Computed values

Task: estimate the PBE0-D3(BJ) result for the gas-phase reaction Ge(OEt)2 → Ge(OH)(OEt) + C2H4 (remark: not checked against measurements).
Answer: enthalpy of activation, ΔH‡, at T = 298 K for one step 259.2 kJ mol⁻¹ and STS − S_reactants at 298 K and 1 bar, single step 2 J/(mol K)

Task: estimate the PBE0-D3(BJ)//ωB97X-D3(BJ) result for the gas-phase reaction MoOCl4 + C6H5OH → Mo(OC6H5)(OH)Cl4 (second reactant: a molecular model of a phenolic hydroxyl; surface modeled: an oxidised carbon mask, or a resist) (remark: not checked against measurements).
Answer: activation enthalpy ΔH‡ at 298 K for the singlet pathway from isolated reactants 88.7 kJ mol⁻¹

Task: estimate the ωB97M(2)//PBE0-D3(BJ) result for the gas-phase reaction GaH2(SH) → GaH + H2S (remark: not checked against measurements).
Answer: enthalpy of activation, ΔH‡, at T = 298 K for one step 245.1 kJ mol⁻¹

Task: estimate the ωB97M-V//ωB97X-D3(BJ) result for the gas-phase protolysis Rh(acac)3 + CH3OH → Rh(CH3O)(acac)2 + Hacac (Hacac: acetylacetone (enol), acac: acetylacetonate) (remark: this method missed its lab check on activation energies; the saddle lies below the separated products).
Answer: activation enthalpy ΔH‡ at 298 K for the singlet pathway from isolated reactants 68.1 kJ mol⁻¹

Task: estimate the PW6B95-D3(BJ)//ωB97X-D3(BJ) result for the protolytic elimination of HCl from MoOCl4 + CH3OH to form MoO(CH3O)Cl3 in the gas phase (remark: the same calculation in ωB97M-V missed its lab check on activation energies).
Answer: activation enthalpy ΔH‡ at 298 K for the singlet pathway from isolated reactants 6.4 kJ mol⁻¹

Task: estimate the r2SCAN-D4//PBE0-D3(BJ) result for the gas-phase reaction PMe3 + HF → PMe2F + CH4 (remark: not checked against measurements; the barrier from the reactants' complex may be much higher).
Answer: Δ‡H (one step, 298 K, from separated reactants) 222.7 kJ mol⁻¹

Q: What does r2SCAN-D4//ωB97X-D3(BJ) give for the AlCl2 + CH3Cl abstraction channel of the gas-phase AlCl3 + CH3 reaction (remark: the same calculation in ωB97M-V missed its lab check on activation energies; the saddle lies below the separated products)?
A: The enthalpy of activation at 298 K (doublet pathway, from separated reactants) is 101.1 kJ mol⁻¹.

Task: estimate the ωB97M(2)//PBE0-D3(BJ) result for the gas-phase reaction V(NtBu)(OtBu)3 → V(NtBu)(OH)(OtBu)2 + Me2C=CH2 (remark: not checked against measurements).
Answer: enthalpy of activation, ΔH‡, at T = 298 K for one step 224.6 kJ mol⁻¹

Task: estimate the PBE0-D3(BJ)//ωB97X-D3(BJ) result for the gas-phase reaction Ru(chd)(CO)2 + B(OH)(OSiH3)2 → RuH(OB(OSiH3)2)(chd)(CO)2 (second reactant: a molecular model of boron's hydroxyl; surface modeled: silica; chd: 1,3-cyclohexadiene) (remark: not checked against measurements).
Answer: activation enthalpy ΔH‡ at 298 K for the singlet pathway from isolated reactants 79.4 kJ mol⁻¹

Q: What does PBE0-D3(BJ)//ωB97X-D3(BJ) give for gas-phase silyl group transfer between SiH3N(CH3)2 and SiHCl3 producing CH3N(CH3)SiH2SiCl3 and H2 (remark: not checked against measurements)?
A: The activation enthalpy ΔH‡ at 298 K for the singlet pathway from isolated reactants is 183.1 kJ mol⁻¹.

Q: What does PW6B95-D3(BJ)//ωB97X-D3(BJ) give for the metathesis reaction MoO2I2 + Zn(C2H5)2 → MoO2(C2H5)I + Zn(C2H5)I in the gas phase (remark: not checked against measurements)?
A: The activation enthalpy ΔH‡ at 298 K for the singlet pathway from isolated reactants is -5.9 kJ mol⁻¹.

Task: estimate the PW6B95-D3(BJ)//ωB97X-D3(BJ) result for the gas-phase protolysis Al(CH3)2Cl + HI → Al(CH3)ClI + CH4 (remark: the same calculation in ωB97M-V missed its lab check on activation energies).
Answer: activation enthalpy ΔH‡ at 298 K for the singlet pathway from isolated reactants 8.0 kJ mol⁻¹

Task: estimate the ωB97M-V//ωB97X-D3(BJ) result for the gas-phase protolysis Ir(EtCp)(cod) + HI → Ir(cod)I + EtCpH (EtCpH: 1-ethylcyclopentadiene, cod: 1,5-cyclooctadiene) (remark: this method missed its lab check on activation energies; the saddle lies below the separated products).
Answer: activation enthalpy ΔH‡ at 298 K for the singlet pathway from isolated reactants 66.7 kJ mol⁻¹

Q: What does r2SCAN-D4//PBE0-D3(BJ) give for the gas-phase reaction SiMe3(NHSiMe3) + NH3 → SiMe3(NH2) + SiMe3(NH2) (remark: not checked against measurements; the barrier from the reactants' complex may be much higher)?
A: The Δ‡H (one step, 298 K, from separated reactants) is 152.2 kJ mol⁻¹.

Q: What does ωB97M(2)//PBE0-D3(BJ) give for the gas-phase reaction GaMe2(vinyl) → GaHMe2 + C2H2 (remark: not checked against measurements)?
A: The enthalpy of activation, ΔH‡, at T = 298 K for one step is 214.9 kJ mol⁻¹.

Task: estimate the r2SCAN-D4//PBE0-D3(BJ) result for the gas-phase reaction ZrCp2Me2 + HF → ZrCpMe2F + CpH (remark: not checked against measurements; the barrier from the reactants' complex may be much higher).
Answer: Δ‡H (one step, 298 K, from separated reactants) 44.0 kJ mol⁻¹

Q: What does ωB97M(2)//PBE0-D3(BJ) give for the gas-phase reaction SbH2(NEt2) → SbH2(NHEt) + C2H4 (remark: not checked against measurements)?
A: The enthalpy of activation, ΔH‡, at T = 298 K for one step is 260.0 kJ mol⁻¹.

Q: What does CCSD(T)//ωB97X-D3(BJ) give for the metathesis reaction InCl3 + SiH2Cl2 → InHCl2 + SiHCl3 in the gas phase (remark: not checked against measurements; its basis overbinds saddles with such heavy atoms, so the barrier is probably too low)?
A: The activation enthalpy ΔH‡ at 298 K for the singlet pathway from isolated reactants is 69.2 kJ mol⁻¹.

Q: What does ωB97M-V give for the gas-phase reaction Mo(O)Et4 → Mo(O)HEt3 + C2H4 (remark: not checked against measurements)?
A: The enthalpy of activation, ΔH‡, at T = 298 K for one step is 94.1 kJ mol⁻¹, the one-step free-energy barrier, ΔG‡, at T = 298 K and p = 1 bar is 98 kJ mol⁻¹, the one-step free-energy barrier, ΔG‡, at T = 500 K and p = 1 bar is 101 kJ mol⁻¹, the one-step free-energy barrier, ΔG‡, at T = 700 K and p = 1 bar is 104 kJ mol⁻¹ and the STS − S_reactants at 298 K and 1 bar, single step is -13 J/(mol K).

Q: What does CCSD(T)//PBE0-D3(BJ) give for the gas-phase reaction SnH3(iBu) → SnH4 + Me2C=CH2 (remark: not checked against measurements)?
A: The enthalpy of activation, ΔH‡, at T = 298 K for one step is 316.7 kJ mol⁻¹.

Q: What does PBE0-D3(BJ) give for the gas-phase reaction Sn(NMe2)4 + H2S → Sn(NMe2)3(SH) + HNMe2 (remark: not checked against measurements; the reactants first form a complex; the barrier from the reactants' complex may be much higher)?
A: The Δ‡H (one step, 298 K, from separated reactants) is -19.6 kJ mol⁻¹ and the activation entropy at 298 K and 1 bar for a single step, relative to separated reactants is -132 J/(mol K).

Task: estimate the r2SCAN-D4//ωB97X-D3(BJ) result for the bimolecular gas-phase addition step CH3OH + RuO4 → RuO2(OHCH2O)(OH) (remark: not checked against measurements; spin-contaminated).
Answer: activation enthalpy ΔH‡ at 298 K for the singlet pathway from isolated reactants 43.3 kJ mol⁻¹

Q: What does ωB97M(2)//PBE0-D3(BJ) give for the gas-phase reaction NiHF → Ni + HF (remark: not checked against measurements)?
A: The enthalpy of activation, ΔH‡, at T = 298 K for one step is 179.0 kJ mol⁻¹.

Task: estimate the ωB97M(2)//PBE0-D3(BJ) result for the gas-phase reaction TaCl4(OiPr) → TaCl4(OH) + propene (remark: not checked against measurements).
Answer: enthalpy of activation, ΔH‡, at T = 298 K for one step 147.9 kJ mol⁻¹

Task: estimate the ωB97M(2)//PBE0-D3(BJ) result for the gas-phase reaction PH2(NHMe) → PH + MeNH2 (remark: not checked against measurements; the products need a change of spin).
Answer: enthalpy of activation, ΔH‡, at T = 298 K for one step 233.1 kJ mol⁻¹

Q: What does ωB97M-V//PBE0-D3(BJ) give for the gas-phase reaction Zr(vinyl)Cl3 → ZrHCl3 + C2H2 (remark: not checked against measurements; the saddle lies below the separated products)?
A: The enthalpy of activation, ΔH‡, at T = 298 K for one step is 166.0 kJ mol⁻¹, the one-step free-energy barrier, ΔG‡, at T = 298 K and p = 1 bar is 168 kJ mol⁻¹, the one-step free-energy barrier, ΔG‡, at T = 500 K and p = 1 bar is 168 kJ mol⁻¹ and the one-step free-energy barrier, ΔG‡, at T = 700 K and p = 1 bar is 169 kJ mol⁻¹.

Task: estimate the PBE0-D3(BJ) result for the gas-phase reaction Hf(OMe)4 → HfH(OMe)3 + HCHO (remark: not checked against measurements; the saddle lies below the separated products).
Answer: enthalpy of activation, ΔH‡, at T = 298 K for one step 237.1 kJ mol⁻¹ and STS − S_reactants at 298 K and 1 bar, single step 10 J/(mol K)

Task: estimate the rev-vdW-DF2//PBE0-D3(BJ) result for the gas-phase reaction Al(CH3CH(CH2)CH3)2F → AlH(CH3CH(CH2)CH3)F + CH3C(CH2)CH3 (remark: the same calculation in ωB97M-V missed its lab check on main-group barriers; the saddle lies below the separated products).
Answer: ΔH‡ at 298 K for one step 94.5 kJ mol⁻¹

Task: estimate the ωB97M-V//PBE0-D3(BJ) result for the gas-phase reaction WOCl4 + H2O → WOCl3(OH) + HCl (remark: not checked against measurements; the barrier from the reactants' complex may be much higher).
Answer: Δ‡H (one step, 298 K, from separated reactants) 17.2 kJ mol⁻¹, one-step Gibbs activation energy at 298 K and 1 bar with respect to the free reactants 60 kJ mol⁻¹, one-step Gibbs activation energy at 500 K and 1 bar with respect to the free reactants 89 kJ mol⁻¹ and one-step Gibbs activation energy at 700 K and 1 bar with respect to the free reactants 118 kJ mol⁻¹

Task: estimate the ωB97M-V//ωB97X-D3(BJ) result for the gas-phase reaction CoCp(CO) + Si(NH2)(OSiH3)3 → CoH(NHSi(OSiH3)3)Cp(CO) (second reactant: a molecular model of an amino group on oxide; surface modeled: silicon oxynitride) (remark: not checked against measurements).
Answer: activation enthalpy ΔH‡ at 298 K for the singlet pathway from isolated reactants 76.3 kJ mol⁻¹

Q: What does r2SCAN-D4//PBE0-D3(BJ) give for the gas-phase reaction Mo(MeCp)(CO)2(NO) + NH3 → Mo(NH2)(CO)2(NO) + MeCpH (remark: not checked against measurements; the saddle lies below the separated products; the barrier from the reactants' complex may be much higher)?
A: The Δ‡H (one step, 298 K, from separated reactants) is 129.3 kJ mol⁻¹.

Task: estimate the PBE0-D3(BJ)//ωB97X-D3(BJ) result for the gas-phase reaction MoF6 + Si(NH2)(OSiH3)3 → Mo(NH2)F5 + SiF(OSiH3)3 (second reactant: a molecular model of an amino group on oxide; surface modeled: silicon oxynitride) (remark: not checked against measurements).
Answer: activation enthalpy ΔH‡ at 298 K for the singlet pathway from isolated reactants 14.9 kJ mol⁻¹